DFT results

[TASK] (100) alpha-magnesium sesquicarbide surface, 13.2 Å thin film: VBM depth below vacuum = 4.65 eV
[SCAN+rVV10] WMoS2Te2 (P2/m), sheet, 3 ML (remark: doubtful): VBM depth below vacuum = 3.91 eV
[DFT (PBEsol)] Ca3N2 (P-3m1), (11-20) surface, 11.5 Å film: VBM depth below vacuum = 2.89 eV
[HSE06 hybrid DFT] (100) Cd4ZnSeTe4 surface (I-4m2), 9.0 Å thin film: VBM depth below vacuum = 5.80 eV
[r2SCAN meta-GGA] (10-10) barium oxide surface (P63/mmc), 11.7 Å thin film: VBM depth below vacuum = 2.89 eV; vs lab value: BaO (Fm-3m): ionisation energy 5 eV (photoemission threshold)
[HISS] (110) Rb2KCoH6 surface (Fm-3m), 5.9 Å thin film: VBM depth below vacuum = 4.77 eV
[HSE06 hybrid DFT] (100) SrLaNiO4 surface (I4mm), 3.8 Å thin film: VBM depth below vacuum = 5.03 eV
[HSE06 hybrid DFT] (100) perovskite strontium hafnium sulfide surface (Pnma), 7.0 Å thin film: VBM depth below vacuum = 6.59 eV